DFT results

## Be2SnSiSb4 (I-4)
AMSET without the carriers' screening of phonons (r2SCAN's bands fitted to HSE06's, with spin-orbit coupling) results
mobility of electrons at 900 K by AMSET: 316 cm²/(V s)
peak power factor with electrons at 900 K by AMSET: 40.0 μW/(cm K²)
Seebeck coefficient with 10¹⁹ electrons per cm³ at 900 K by AMSET: -260 μV/K
peak figure of merit with electrons at 900 K for an assumed lattice: 1.29
mobility of electrons at 900 K by AMSET along the second-best axis: 395 cm²/(V s)
rate at which polar phonons scatter electrons in the pure crystal at 900 K: 14.8 per ps

## HgZnSeS (R3m)
AMSET without the carriers' screening of phonons (r2SCAN's bands fitted to HSE06's, with spin-orbit coupling) results
mobility of electrons at 900 K by AMSET: 92 cm²/(V s)
peak power factor with electrons at 900 K by AMSET: 4.1 μW/(cm K²)
Seebeck coefficient with 10¹⁹ electrons per cm³ at 900 K by AMSET: -177 μV/K
peak figure of merit with electrons at 900 K for an assumed lattice: 0.29
mobility of electrons at 900 K by AMSET along the second-best axis: 92 cm²/(V s)
rate at which polar phonons scatter electrons in the pure crystal at 900 K: 136.2 per ps

## ZnHgS2 (R3m, no. 160)
AMSET without the carriers' screening of phonons (r2SCAN's bands fitted to HSE06's, with spin-orbit coupling) results
mobility of electrons at 900 K by AMSET: 57 cm²/(V s)
peak power factor with electrons at 900 K by AMSET: 3.8 μW/(cm K²)
Seebeck coefficient with 10¹⁹ electrons per cm³ at 900 K by AMSET: -204 μV/K
peak figure of merit with electrons at 900 K for an assumed lattice: 0.27
mobility of electrons at 900 K by AMSET along the second-best axis: 56 cm²/(V s)
rate at which polar phonons scatter electrons in the pure crystal at 900 K: 174.7 per ps

## Ga4Y4O11 (P1, no. 1)
AMSET without the carriers' screening of phonons (r2SCAN's bands fitted to HSE06's, with spin-orbit coupling) results
mobility of electrons at 900 K by AMSET: 3 cm²/(V s)
peak power factor with electrons at 900 K by AMSET: 2.8 μW/(cm K²)
Seebeck coefficient with 10¹⁹ electrons per cm³ at 900 K by AMSET: -425 μV/K
peak figure of merit with electrons at 900 K for an assumed lattice: 0.22
mobility of electrons at 900 K by AMSET along the second-best axis: 2 cm²/(V s)
rate at which polar phonons scatter electrons in the pure crystal at 900 K: 614.3 per ps

## defect chalcopyrite cadmium indium selenide (I-4, no. 82)
AMSET without the carriers' screening of phonons (r2SCAN's bands fitted to HSE06's, with spin-orbit coupling) results
mobility of electrons at 900 K by AMSET: 67 cm²/(V s)
peak power factor with electrons at 900 K by AMSET: 4.7 μW/(cm K²)
Seebeck coefficient with 10¹⁹ electrons per cm³ at 900 K by AMSET: -215 μV/K
peak figure of merit with electrons at 900 K for an assumed lattice: 0.33
mobility of electrons at 900 K by AMSET along the second-best axis: 71 cm²/(V s)
rate at which polar phonons scatter electrons in the pure crystal at 900 K: 136.3 per ps

## TlUO2(HSeO3)(SeO3) (P21/c)
AMSET without the carriers' screening of phonons (r2SCAN's bands fitted to HSE06's, with spin-orbit coupling) results
mobility of electrons at 900 K by AMSET: 0.0 cm²/(V s)
peak power factor with electrons at 900 K by AMSET: 0.0 μW/(cm K²)
Seebeck coefficient with 10¹⁹ electrons per cm³ at 900 K by AMSET: -604 μV/K
peak figure of merit with electrons at 900 K for an assumed lattice: 0.00
mobility of electrons at 900 K by AMSET along the second-best axis: 0.0 cm²/(V s)
rate at which polar phonons scatter electrons in the pure crystal at 900 K: 2027.3 per ps

## lead(II) arsenate (P21/c, no. 14)
AMSET without the carriers' screening of phonons (r2SCAN's bands fitted to HSE06's, with spin-orbit coupling) results
mobility of electrons at 900 K by AMSET: 0.0 cm²/(V s)
peak power factor with electrons at 900 K by AMSET: 1.7 μW/(cm K²)
Seebeck coefficient with 10¹⁹ electrons per cm³ at 900 K by AMSET: -587 μV/K
peak figure of merit with electrons at 900 K for an assumed lattice: 0.15
mobility of electrons at 900 K by AMSET along the second-best axis: 0.0 cm²/(V s)
rate at which polar phonons scatter electrons in the pure crystal at 900 K: 1613.0 per ps

## Pt2KSe3 (R-3m, no. 166)
AMSET without the carriers' screening of phonons (r2SCAN's bands fitted to HSE06's, with spin-orbit coupling) results
mobility of electrons at 900 K by AMSET: 31 cm²/(V s)
peak power factor with electrons at 900 K by AMSET: 19.3 μW/(cm K²)
Seebeck coefficient with 10¹⁹ electrons per cm³ at 900 K by AMSET: -417 μV/K
peak figure of merit with electrons at 900 K for an assumed lattice: 1.10
mobility of electrons at 900 K by AMSET along the second-best axis: 36 cm²/(V s)
rate at which polar phonons scatter electrons in the pure crystal at 900 K: 118.7 per ps

## MgSnP2 (I-42d)
AMSET without the carriers' screening of phonons (r2SCAN's bands fitted to HSE06's, with spin-orbit coupling) results
mobility of electrons at 900 K by AMSET: 67 cm²/(V s)
peak power factor with electrons at 900 K by AMSET: 38.1 μW/(cm K²)
Seebeck coefficient with 10¹⁹ electrons per cm³ at 900 K by AMSET: -354 μV/K
peak figure of merit with electrons at 900 K for an assumed lattice: 0.99
mobility of electrons at 900 K by AMSET along the second-best axis: 67 cm²/(V s)
rate at which polar phonons scatter electrons in the pure crystal at 900 K: 72.9 per ps

## Ga4Sc4O11 (P1, no. 1)
AMSET without the carriers' screening of phonons (r2SCAN's bands fitted to HSE06's, with spin-orbit coupling) results
mobility of electrons at 900 K by AMSET: 2 cm²/(V s)
peak power factor with electrons at 900 K by AMSET: 2.5 μW/(cm K²)
Seebeck coefficient with 10¹⁹ electrons per cm³ at 900 K by AMSET: -472 μV/K
peak figure of merit with electrons at 900 K for an assumed lattice: 0.21
mobility of electrons at 900 K by AMSET along the second-best axis: 1 cm²/(V s)
rate at which polar phonons scatter electrons in the pure crystal at 900 K: 625.1 per ps

## ScAgBa2O4 (P4/mmm, no. 123)
AMSET without the carriers' screening of phonons (r2SCAN's bands fitted to HSE06's, with spin-orbit coupling) results
mobility of electrons at 900 K by AMSET: 1 cm²/(V s)
peak power factor with electrons at 900 K by AMSET: 3.5 μW/(cm K²)
Seebeck coefficient with 10¹⁹ electrons per cm³ at 900 K by AMSET: -520 μV/K
peak figure of merit with electrons at 900 K for an assumed lattice: 0.27
mobility of electrons at 900 K by AMSET along the second-best axis: 2 cm²/(V s)
rate at which polar phonons scatter electrons in the pure crystal at 900 K: 992.0 per ps

## Mg2SeS (P-4m2, no. 115)
AMSET without the carriers' screening of phonons (r2SCAN's bands fitted to HSE06's, with spin-orbit coupling) results
mobility of electrons at 900 K by AMSET: 24 cm²/(V s)
peak power factor with electrons at 900 K by AMSET: 4.4 μW/(cm K²)
Seebeck coefficient with 10¹⁹ electrons per cm³ at 900 K by AMSET: -275 μV/K
peak figure of merit with electrons at 900 K for an assumed lattice: 0.27
mobility of electrons at 900 K by AMSET along the second-best axis: 24 cm²/(V s)
rate at which polar phonons scatter electrons in the pure crystal at 900 K: 236.1 per ps